Rb2SnTe2S in P-1 by r2SCAN+rVV10 → mean Bader basin volume (Rb) 30.8 Å³, mean Bader basin volume (Sn) 22.9 Å³, mean Bader basin volume (Te) 57.5 Å³, mean Bader basin volume (S) 38.6 Å³